Calculations on B1 CsF (+4.5% biaxial strain parallel to (001), zero out-of-plane strain) with PBEsol yield a mean nearest-neighbor separation of 2.980 angstrom, a minimum distance from F to its nearest neighbors of 2.980 angstrom and a first-shell F bond distance (max.) of 3.114 angstrom.
Calculations on cubic ordered Cd₁.₅Zn₁.₅P₂ (P4̄3m) (lattice parameters set to Mg₃Zn₃P₄ values) with PBE yield a mean nearest-neighbor separation of 2.506 angstrom and a mean distance between the cadmium site and the 4 closest atoms of 2.629 angstrom.
Calculations on orthorhombic FeSb₂ (Pnnm) (lattice parameters set to RuSb₂ values) with PBEsol yield a mean nearest-neighbor separation of 2.597 angstrom and a mean distance between the iron site and the 6 closest atoms of 2.612 angstrom.
With PBE, we obtain for orthorhombic Rb₂Ge₂Cl₃I₃ (Pmmm) (lattice parameters set to Rb₂Sn₂Cl₃I₃ values) a mean nearest-neighbor separation of 3.080 angstrom and a mean distance between the germanium site and the 6 closest atoms of 2.982 angstrom.